- Zr5TiN6 in P-3m1, compare: mixture: PBEsol against the same mixture relaxed again formation energy with respect to competing phases (PBEsol) 27 meV/atom
- NiSiTeO6 in P312, #149: r2SCAN+U shear elastic modulus 93 GPa, Young modulus 236 GPa
- Bi2SnTe4 in R-3m, #166: derived from perturbation theory for the dielectric response (r2SCAN) maximum principal refractive index n_max 5.81, average Born effective charge of Bi 6.84 e
- CuHgCdAlTe4 in I-4, #82: r2SCAN+rVV10 formation energy per atom -0.36 eV/atom
- Ga2Al3B3O12 in P21/c, #14: HSE06 calculated direct gap Eg^dir 6.51 eV
- BeBPS in Pmm2, #25: HSE06 net magnetization 0.00 Bohr magnetons per atom
- RuBe3AlB in R3m, #160: r2SCAN+rVV10 atomic volume 8.9 Å³ per atom
- RbTlEr4Ta2W4O24 in P2, #3: PBE0 mass density 8.47 g/cm^3, formation energy with respect to competing phases 28 meV/atom
- La3NiIr2P3 in I41md, gap: HSE06, wavelength: 248, period: 100, width: 30, height: 150: r2SCAN, with independent particles film refractive index at 248 nm 2.40, optical constant k of the film at 248 nm 1.77
- K2NiP2 in Cmcm, #63: a fit to the RPA's screening (on r2SCAN's bands) inverse screening length 1.16 Å⁻¹
- In2W3O12 in Pbcn: r2SCAN formation energy per atom -2.17 eV/atom
- MgIn3Sb3Te in R3m: G0W0 with spin-orbit coupling calculated bandgap 0.78 eV
- AgAlP2S6 in Pbca, #61: HSE06+D3 formation energy per atom -0.49 eV/atom
- NaAsSeS in Pm, #6: DD-r2SCANH with spin-orbit coupling calculated bandgap 0.54 eV
- PbTiO3 in R3m: r2SCANh high-frequency dielectric constant 6.21, minimum optical phonon frequency at q = 0 56 cm-1, wavenumber of the highest vibrational mode at the Brillouin zone center with TO–LO splitting 727 cm-1; vs experiment: PbTiO3 (P4mm): electronic permittivity 7 (300 K)
- Dy3NiGe2 in Pnma: r2SCAN, from the optical spectrum Drude plasma frequency 1.44 eV
- TaWC2 in Imm2, #44: r2SCAN mass density 14.76 g/cm^3, formation energy with respect to competing phases 227 meV/atom, cohesive energy (E_coh) 7.99 eV/atom, density of states at the Fermi energy 0.52 per eV per atom
- FeNi2 in Immm, #71: r2SCAN shear elastic modulus 85 GPa, Young modulus 225 GPa
- TiV3Ge2Si6 in C222, #21, spin-orbit: if heavy: r2SCAN with the coupling to phonons Sommerfeld coefficient γ (r2SCAN, SOC-corrected where applicable) 15.01 mJ/(mol K²)
- YSc2Ti3B12 in P6/mmm: r2SCAN formation energy per atom -0.94 eV/atom
- ordered Sc0.5Al0.5N in Pna21, #33, (100) surface plane: r2SCAN E_vac − E_VBM 4.47 eV
- Sr2TiGeO6 in Fm-3m, #225, (211) surface plane: r2SCAN E_vac − E_VBM 6.48 eV
- NiHf3Se6 in P63cm, #185, (11-23) surface plane, spin-paired calculation: r2SCAN+rVV10 E_surf 0.75 J m⁻²
- Li2HfWN4 in Pc, #7: DD-r2SCANH with spin-orbit coupling DD-r2SCANH minimum direct gap minus fundamental gap 0.43 eV
- SrPt2As2 in Pbcn, temperature: 300: Boltzmann equation in r2SCAN direction-averaged lattice contribution to the thermal conductivity at 300 K from Boltzmann transport theory at the r2SCAN level 6.26 W/(m·K), lowest directional κL at 300 K (r2SCAN, phonon BTE) 4.62 W/(m·K), κL anisotropy (max/min) at 300 K from the r²SCAN phonon BTE 1.71, r2SCAN BTE mode-averaged phonon linewidth normalized by frequency at 300 K 0.77 %, ratio of coherence conductivity κc to total lattice thermal conductivity κL at 300 K (BTE with the r2SCAN functional) 2.01 %
- PaC in Fm-3m, #225: r2SCAN, intrinsic part, bands filled at 300 K r2SCAN SHC -99 ħ/e S/cm, unconventional spin Hall conductivity (r²SCAN, spin polarisation along the spin flow) 0 ħ/e S/cm
- NiMn2GaO6 in P1, #1: r2SCANh (remark: the magnetic order is undecided) net magnetization 0.50 Bohr magnetons per atom
- Li8ZrW6N12 in P-31m, #162, temperature: 300: Boltzmann equation in PET-MAD, on a structure that the potential relaxed and DFT didn't orientationally averaged κph at T = 300 K from the BTE with MLIP force constants 32.32 W/(m·K), largest eigenvalue of the κl tensor at 300 K (MLIP + BTE) 45.88 W/(m·K), Boltzmann-transport lattice thermal conductivity κl along the poorest-conducting direction at 300 K from a machine-learned force field 5.18 W/(m·K), κL,max/κL,min at 300 K (MLIP, BTE) 8.85, average isotopically pure lattice thermal conductivity at 300 K (BTE, machine-learning potential) 34.26 W/(m·K), mean relative phonon linewidth at 300 K (BTE, machine-learning potential) 0.47 %
- Pd2TiO6 in C2/m, #12: r2SCAN bulk modulus K 173 GPa
- ScHfCo4 in F-43m, #216: r2SCAN largest atom-resolved magnetic moment 1.41 Bohr magnetons, Js 0.59 T, magnitude of the spin polarisation of the Fermi-level density of states 34 %, energy of the lowest non-ferromagnetic order relative to the ferromagnetic state 55 meV per magnetic atom
- SnBrF in P212121, #19: r2SCAN shear elastic modulus 8 GPa, Young modulus 19 GPa
- YB6 in Pm-3m, (211) surface: r2SCAN vacuum work function 4.42 eV; vs experiment: YB6 (Pm-3m): work function 2.22 eV (thermionic emission)